DFT results

crystal & space group & theory & remark & result \\
\hline
tetragonal Cs2SnCl3I & I4mm & DFT-r2SCAN & - & orientationally averaged effective hole mass (harmonic average) 0.248 m₀ \\
tetragonal MgCd4S5 & I-4 & PBEsol+D3(BJ) & - & orientationally averaged effective hole mass (harmonic average) 0.380 m₀ \\
orthorhombic Sc2AlN3 & Pmmn & DFT-PBEsol & - & orientationally averaged effective hole mass (harmonic average) 0.397 m₀; G_VRH 159.9 GPa; Hill-averaged Young's modulus 387.6 GPa; polycrystalline Poisson's ratio ν (Hill average) 0.212; longitudinal wave velocity of the polycrystalline aggregate 10.11 km s⁻¹ \\
SrZrO2S & P4mm & rSCAN & - & orientationally averaged effective hole mass (harmonic average) 1.065 m₀ \\
monoclinic Pt2SnSiS2 & P21 & DFT-PBEsol & - & orientationally averaged effective hole mass (harmonic average) 0.360 m₀; G_VRH 72.61 GPa; Hill-averaged Young's modulus 186.8 GPa; maximum zone-centre phonon frequency ω_max of the modelled cell 377.7 1/cm; formation energy referenced to the Pca21 phases of PtSiS and PtSnS 44.73 meV per atom; polycrystalline Poisson's ratio ν (Hill average) 0.286 \\
orthorhombic MgSc2O4 & Cmcm & TASK & doubtful & orientationally averaged effective hole mass (harmonic average) 1.159 m₀ \\
monoclinic Cs4Ca2Te3S & Cm & DFT-PBEsol & - & orientationally averaged effective hole mass (harmonic average) 1.086 m₀; maximum zone-centre phonon frequency ω_max of the modelled cell 278.3 1/cm; formation energy referenced to the Ibam phases of Cs2CaTe2 and Cs2CaS2 3.630 meV per atom \\
trigonal NaIrS2 & P3m1 & PBEsol+SOC & - & orientationally averaged effective hole mass (harmonic average) 1.034 m₀ \\
cubic Cs2SrPbCl6 & Fm-3m & DFT-PBEsol & doubtful: two programs disagree under PBEsol & orientationally averaged effective hole mass (harmonic average) 0.761 m₀ \\
orthorhombic BaMgC4 & Cmmm & DFT (LDA) & doubtful & orientationally averaged effective hole mass (harmonic average) 1.311 m₀ \\
CsScGeBr6 & P312 & DFT-r2SCAN & doubtful & orientationally averaged effective hole mass (harmonic average) 5.898 m₀ \\
trigonal SrInO6I & P312 & DFT-PBEsol & - & orientationally averaged effective hole mass (harmonic average) 4.507 m₀; G_VRH 39.71 GPa; Hill-averaged Young's modulus 103.5 GPa; elastic modulus C11 188.5 GPa; elastic modulus C12 99.52 GPa \\
hexagonal NaIF2 & P63/mmc & DFT-r2SCAN & - & orientationally averaged effective hole mass (harmonic average) 0.837 m₀ \\
trigonal Tl2AgIrCl6 & P-3m1 & DFT-r2SCAN & - & orientationally averaged effective hole mass (harmonic average) 1.934 m₀ \\
tetragonal Ba4ZnO5 & I4 & AK13 & - & orientationally averaged effective hole mass (harmonic average) 1.698 m₀ \\
monoclinic Pb3ZnTe4 & C2/m & DFT-r2SCAN & doubtful: the gap is so narrow that the bands may be inverted & orientationally averaged effective hole mass (harmonic average) 0.148 m₀ \\
orthorhombic SbAsS3 & Pmn21 & rVV10 & - & orientationally averaged effective hole mass (harmonic average) 2.283 m₀ \\
tetragonal BaIn2Te4 & P4/nbm & DFT-PBEsol & - & orientationally averaged effective hole mass (harmonic average) 0.271 m₀; G_VRH 12.96 GPa; Hill-averaged Young's modulus 32.68 GPa; elastic modulus C11 36.55 GPa; elastic modulus C12 14.01 GPa \\
monoclinic Rb2AuCuSe2 & C2/m & DFT (LDA) & - & orientationally averaged effective hole mass (harmonic average) 0.353 m₀ \\
FrAuSe & Cmcm & MS1 & doubtful & orientationally averaged effective hole mass (harmonic average) 0.269 m₀ \\
orthorhombic LuY2N3 & Imm2 & DFT-r2SCAN & - & orientationally averaged effective hole mass (harmonic average) 1.488 m₀ \\
MgTl2ZnF6 & Fm-3m & DFT-r2SCAN & doubtful & orientationally averaged effective hole mass (harmonic average) 1.724 m₀ \\
monoclinic NaNb3O8 & C2/c & DFT-PBEsol & doubtful & orientationally averaged effective hole mass (harmonic average) 3.023 m₀ \\
Mg6S5Te & Cm & vdW-DF2 & - & orientationally averaged effective hole mass (harmonic average) 0.554 m₀ \\